With MN12-SX, we obtain for ordered W0.75Mo0.25S1.75Se0.25 [Pm] a calculated maximum gap around the Fermi energy of 1.316 eV and a calculated energy separation between the highest filled and lowest empty states of 1.316 eV.

Calculations on Cr2AgS4 [I4_1/amd] with HSE yield a largest local magnetic moment (spin contribution) of 2.982 μ_B.

Calculations on the Sb_P defect in Sr4PSe2 [P2_1/m] (1 of 4 replaced) with PET-MAD-S 1.6 (machine-learned potential) yield an energy of substitution of -0.21 eV.

Calculations on the (110) LaPt2SnP surface [P4/nmm] (4.5 Å thick film) with HSE yield a vacuum work function of 4.06 eV.

With vdW-DF-C09, we obtain for Mg3YScCo2 [C2/m] (remark: doubtful: it includes the strain energy of another functional's geometry) an enthalpy of mixing ΔH_mix from the Cmmm end members Mg3Y2Co2 and Mg3Sc2Co2 of 13.30 meV per atom.

Calculations on a slab cut parallel to the (001) plane of Ca4LaSe5 (~15 Å slab cut parallel to {100} of the cubic parent structure, with Sr occupying the outermost Ca sites) with r²SCAN yield a vacuum work function of 2.03 eV.

Calculations on the (100) surface of Ni5Sn [Cmmm] (3.7 Å film) with BEEF-vdW yield an electronic density of states near the Fermi level (within about 0.2 eV) of 1.448 states/eV per atom, a spin polarisation in the vicinity of the Fermi level of -58.13 % and a largest local magnetic moment (spin contribution) of 0.518 μ_B.

Calculations on the neutral B_i defect in Ta4VN5 [P-6m2] (40-atom simulation cell) with GGA-PBEsol yield an electronic density of states near the Fermi level (within about 0.4 eV) of 0.197 states/eV per atom.

With DFT-LDA, we obtain for the (110) La4SbSe2S surface [Imma] (9.1 Å thick film) a vacuum work function of 3.06 eV.

With r²SCAN+D3(BJ), we obtain for the neutral Se_S defect (next to 3 Zr) in HfZr2S4Se2 [P-3m1] (relative to the pure elements, supercell of 36 atoms) a defect formation enthalpy ΔHf of 0.50 eV.

Calculations on the neutral V_Al defect (7-fold site) in SrCu2Al3 [Cmcm] (relative to the pure elements, supercell of 24 atoms) with optPBE-vdW (remark: doubtful: it includes the strain energy of another functional's geometry) yield a defect formation enthalpy ΔHf of 1.52 eV.

With GGA-PBEsol, we obtain for LaYInGa [P4mm] a mean atomic volume of 25.5 Å^3/atom.

Calculations on HfSbS4 [C2/m] with rVV10 yield a bulk modulus B of 36 GPa.

Calculations on the Ga_Si defect in BaCo2Si2 [I4/mmm] (1 of 10 replaced) with HSE yield an electronic density of states near the Fermi level (within about 0.4 eV) of 0.211 states/eV per atom.

Calculations on the (010) Ba2CN2Br2 surface [C2/m] (6.9 Å thick film) with HSEsol (remark: doubtful: it includes the strain energy of another functional's geometry) yield an E_surf of 0.35 J/m2.

Calculations on Zr2Co2Cu [P4/mbm] with GGA-PBEsol yield a formation energy from the elements of -0.24 eV per atom.

Calculations on the Mg_Tl defect in HgTl2SnI4 [C2/m] (8.33% Mg-doped) with r²SCAN yield a lattice parameter a of 14.21 Å, a unit-cell parameter b of 4.787 Å, a length of lattice vector c of 9.964 Å, a doped-site bond distance d_avg, averaged over the 8 nearest neighbours of 3.455 Å and a ΔV_atom/V_atom of -0.761 %.

Calculations on the Ga_Al defect in LuAuAl [P31m] (1 of 9 replaced) with PET-OMat-S (machine-learned potential) yield an energy of substitution of 0.09 eV.

Calculations on CaOBr [C2/m] with MACE-MPA-0+D3(BJ) (machine-learned potential) yield a mean atomic volume of 21.7 Å^3/atom.

Calculations on CoCu8 [I4/mmm] with GGA-PBEsol yield a C13 of 152.4 GPa, a C33 of 211.1 GPa, a C44 of 101.1 GPa, a largest local magnetic moment (spin contribution) of 1.137 μ_B, a Poisson's ratio (Voigt–Reuss–Hill average) of 0.341 and a polycrystalline longitudinal elastic wave velocity vl of 5.215 km/s.

With SevenNet-0 (machine-learned potential), we obtain for the (10-10) K2AgNiBr6 surface [R-3] (4.2 Å thick film) an E_surf of 0.02 J/m2.

Calculations on the neutral V_Zr defect in ZrNb5N6 [P-6m2] (relative to the pure elements, supercell of 48 atoms) with r²SCAN yield a defect formation enthalpy ΔHf of 1.90 eV.

With vdW-DF3-opt1, we obtain for Pd5Al6 [C2/m] an electronic density of states near the Fermi level (within about 0.4 eV) of 0.313 states/eV per atom.

Calculations on the (110) ordered Ge0.25Si0.75 surface [I-42d] (11.6 Å film with H-terminated surfaces) with HSE yield a calculated VBM–CBM gap of 1.55 eV.

Calculations on the neutral Na_Zr defect in NaCuZr2F11 [P-1] (relative to the pure elements, supercell of 30 atoms) with r²SCAN+rVV10 (remark: doubtful) yield a defect formation enthalpy ΔHf of 13.70 eV.

Calculations on Sc2Ti2CBi2 [I4/mmm] with r²SCAN yield a formation energy from the elements of -0.73 eV per atom.

Calculations on Rh3Co7 [Amm2] with DFT-LDA yield an electronic density of states near the Fermi level (within about 0.2 eV) of 1.275 states/eV per atom, a spin polarisation in the vicinity of the Fermi level of -9.13 % and a largest local magnetic moment (spin contribution) of 1.700 μ_B.

With PET-MAD-S 1.6 (machine-learned potential), we obtain for AgSnSb [Pbca] a bulk modulus B of 64 GPa.

Calculations on the Cl_O defect (site 1 of 2) in Ba2SrO3 [Fddd] (1 of 12 replaced) with DFT-LDA (remark: doubtful: it includes the strain energy of another functional's geometry) yield an energy of substitution of 2.20 eV.

With HSE, we obtain for Fe5Ni [P-1] a calculated VBM–CBM gap of 0.00 eV.

Calculations on the neutral V_Te defect (next to 4 Zn) in ordered BeZnS0.5Te1.5 [P-4m2] (relative to the pure elements, supercell of 32 atoms) with HSE (remark: doubtful: it includes the strain energy of another functional's geometry) yield a defect formation enthalpy ΔHf of 3.00 eV.

With DFT-LDA, we obtain for the Hf_Zr defect (14-fold site) in Zr6TiBi2 [P-62m] (16.7% Hf-doped) an electronic density of states near the Fermi level (within about 0.4 eV) of 0.776 states/eV per atom.